amorphous Al2O3 with 7.2 OH per nm², inhibitor layer of trichloro(propyl)silane (bound by Si(nPr)Cl3 + H* → SiC3H7Cl2* + HCl), 1.11 nm² cell by HSE06-D3(BJ)//r²SCAN+rVV10 (remark: r2SCAN+rVV10 missed its lab check on layers' densities and losses; one patch of a glass that a learned potential made; the slab has a lower form) → reaction energy per molecule for raising the grafting density from 0 to 0.9 nm⁻² -1.22 eV, reaction energy per molecule for raising the grafting density from 0.9 to 1.8 nm⁻² -1.16 eV, reaction energy per molecule for raising the grafting density from 1.8 to 2.7 nm⁻² -0.84 eV, reaction energy per molecule for raising the grafting density from 2.7 to 3.6 nm⁻² 0.00 eV
(1̄11) face of bare monoclinic HfO₂, ordered monolayer of the amine C6H7N (R-NH2 → RNH2*, R = phenyl) by rev-vdW-DF2 (remark: not checked against measurements; a small difference, which magnifies errors; at one density or more, protons moved, so the layer isn't quite the equation's product) → incremental reaction energy per added molecule (2.29 → 4.58 nm⁻², negative if exothermic) -0.8 eV
clean copper (111) surface, inhibitor layer of FC6H4NH2 (bound by FC6H4NH2 → C6H5NF* + ½ H2), supercell area of 1.48 nm² by optB88-vdW//r²SCAN+rVV10 (remark: r2SCAN+rVV10 missed its lab check on layers' densities and losses; the full layer is unfavourable at 200 °C and 100 Pa) → reaction energy per molecule for raising the grafting density from 4.7 to 5.4 nm⁻² -0.08 eV, reaction energy per molecule for raising the grafting density from 5.4 to 6.1 nm⁻² 4.67 eV
α-quartz SiO2(0001) with 9.7 geminal silanols per nm², ordered monolayer of the silanetriol C8H20O3Si (O-H* + R-Si(OH)3 → O-Si(OH)2R* + H2O, R = octyl) by BEEF-vdW on rev-vdW-DF2 geometries (remark: not checked against measurements; the silanes aren't cross-linked; a small difference, which magnifies errors) → incremental reaction energy per added molecule (3.25 → 4.87 nm⁻², negative if exothermic) -0.8 eV
bare W(110) substrate, ordered monolayer of the thiol C4H10S (R-SH → RS* + ½ H2, R = butyl) by r²SCAN+rVV10 on rev-vdW-DF2 geometries (remark: not checked against measurements; a small difference, which magnifies errors) → incremental reaction energy per added molecule (3.54 → 4.04 nm⁻², negative if exothermic) -2.8 eV, incremental reaction energy per added molecule (4.04 → 4.72 nm⁻², negative if exothermic) -2.5 eV
clean molybdenum (110) surface, inhibitor layer of acetic acid (bound by AcOH → C2H3O* + O* + ½ H2), supercell area of 1.54 nm² by optB88-vdW//r²SCAN+rVV10 (remark: r2SCAN+rVV10 missed its lab check on layers' densities and losses; the first product reacted further) → reaction energy per molecule for raising the grafting density from 0 to 0.7 nm⁻² -3.73 eV, reaction energy per molecule for raising the grafting density from 0.7 to 1.3 nm⁻² -3.70 eV, reaction energy per molecule for raising the grafting density from 1.3 to 2 nm⁻² -3.63 eV, reaction energy per molecule for raising the grafting density from 2 to 2.6 nm⁻² -3.14 eV, reaction energy per molecule for raising the grafting density from 2.6 to 3.3 nm⁻² -2.78 eV, reaction energy per molecule for raising the grafting density from 3.3 to 3.9 nm⁻² -2.53 eV
amorphous Si3N4 with 4.3 NH2 and 4.3 NH per nm², inhibitor layer of isopropanol (bound by iPrOH → C3H7O* + H*, opening a bond of the surface), 1.16 nm² cell by ωB97M-V//r²SCAN+rVV10 (remark: r2SCAN+rVV10 missed its lab check on layers' densities and losses; one more molecule would fit; one patch of a glass that a learned potential made; sensitive to the site; the slab has a lower form; this layer may not form) → reaction energy per molecule for raising the grafting density from 0.9 to 1.7 nm⁻² -1.61 eV, reaction energy per molecule for raising the grafting density from 1.7 to 2.6 nm⁻² -0.83 eV